Simulation summary

Q: What does HSE06 give for NaZnSeH (R-3m) (+1.5% biaxial (11-20) strain at constant perpendicular cell length)?
A: The computed band gap is 3.2 eV.